{"formula": "YB12", "sg": "Fm-3m", "xc": "DFT-r2SCAN", "free-carrier plasma frequency [eV]": 5.4, "Fermi velocity vF (rms) [×10⁶ m/s]": 1.09, "spin-summed density of states at the Fermi energy [per eV per atom]": 0.07, "λep": 0.28, "transport electron-phonon coupling constant": 0.31, "energy below which phonons contribute 50% of the transport coupling constant λtr [meV]": 42}
{"formula": "CaAg₂CoF₆", "sg": "P2₁/c, #14", "xc": "r2SCAN+U and HSE06", "electronic dielectric constant": 2.52, "vibrational part of the static dielectric constant": 5.71, "refractive index (RI)": 1.59, "birefringence": 0.009, "reflectance R (hν < Eg)": 0.052, "clamped-ion polarisability [Å³ per formula unit]": 11.1}
{"formula": "Ag₂HgSiTe₂Se₂", "sg": "C2, #5", "xc": "HSE06+SOC", "relaxation-time-normalized electrical conductivity of the undoped crystal along its most conductive axis at 600 K [×10¹⁸ per Ω m s]": 0.00065, "relaxation-time-normalized electrical conductivity of the undoped crystal along its most conductive axis at 900 K [×10¹⁸ per Ω m s]": 0.023, "σ2/τ (undoped, 600 K) [×10¹⁸ per Ω m s]": 0.00059, "σ2/τ (undoped, 900 K) [×10¹⁸ per Ω m s]": 0.023, "electrical conductivity divided by relaxation time (undoped, third-best conducting axis, 600 K) [×10¹⁸ per Ω m s]": 0.00050, "electrical conductivity divided by relaxation time (undoped, third-best conducting axis, 900 K) [×10¹⁸ per Ω m s]": 0.018}
{"formula": "PbReO₄Cl", "sg": "Pmn2₁, #31", "case": "hole carriers", "xc": "r2SCAN+SOC", "peak τ-scaled power factor σS²/τ at 300 K [×10¹⁰ W/(m K² s)]": 8.1, "peak τ-scaled power factor σS²/τ at 600 K [×10¹⁰ W/(m K² s)]": 12, "peak τ-scaled power factor σS²/τ at 900 K [×10¹⁰ W/(m K² s)]": 14}